Computed values

When trigonal AuB6N4 (0001) (space group P-3) is calculated with r²SCAN, the work function is 4.41 eV.

When rhombohedral V12Co8ZnSi3 (space group R-3m) is calculated with r²SCAN (remark: the magnetic order is undecided), the largest atomic moment is 0.81 μB, the magnetisation is 0.54 T, the size of the spin polarisation at Fermi level is 66 % and the lead of parallel spins over the best other order is 0.0 meV per magnetic atom.

We ran r2SCAN+rVV10 on hexagonal Ti4In2C3 (space group P63/mmc) and found that its net moment is 0.00 μB per atom.

When danburite (CaSi2B2O8) is calculated with r²SCAN, the density is 2.99 g/cm³, the energy above competing phases is -13 meV/atom and the cohesive energy is 6.57 eV/atom. Experiment gives it a density of 3 g/cm³ (danburite, single crystal).

We ran HSE06 on monoclinic BaCu2O4 (space group C2/m) and found that its computed band gap is 2.86 eV.

When monoclinic NiNbO4 (space group C2/m) is calculated with r²SCAN, the elongation of the equilibrium shape is 1.02, the flatness of the equilibrium shape is 1.11, the share of the equilibrium shape on its main form of face is 34 %, the mean surface energy of the equilibrium shape is 0.79 J/m², the formation energy of a 5 nm particle is -1.994 eV per atom and the sphericity of the equilibrium shape is 0.87.

When monoclinic Na6LiScAl2Sn2O12 (space group C2/m) is calculated with r²SCAN, the energy of formation is -2.39 eV per atom.

We ran r²SCAN on hexagonal ordered In1.25Ga0.75O3 (10-10) (space group P63/mmc) and found that its surface energy is 1.24 J/m².

When orthorhombic La5Sc (031) (space group Cmcm) is calculated with r²SCAN, the adsorption energy of whole CH4 in r2SCAN is -0.11 eV.

We ran HSE06 on monoclinic BiAsS4 (space group P21) and found that its computed band gap is 2.18 eV.

When Y4GaN3 (space group P63/mmc) is calculated with r²SCAN, the density is 5.64 g/cm³, the energy above competing phases is 83 meV/atom, the cohesive energy is 5.79 eV/atom and the states at Fermi level is 0.22 per eV per atom.

We ran r2SCAN+rVV10 on orthorhombic SrCuInS3 (space group Cmcm) (elements: metals) and found that its energy of the cheapest swap of two unlike atoms is 1.13 eV.

When rhombohedral TlMo(PO4)3 (0001) (space group R-3) is calculated with r²SCAN, the surface energy is 0.85 J/m².

We ran r²SCAN on hexagonal RbHf5Zr2N8 (space group P-6m2) and found that its net moment is 0.00 μB per atom.

When monoclinic Ra5PS3 (space group Cm) is calculated with r2SCAN+rVV10, the energy of formation is -1.78 eV per atom.

We ran HSEsol on monoclinic CuMg2W4SbO16 (space group P2/c) and found that its net moment is 0.00 μB per atom.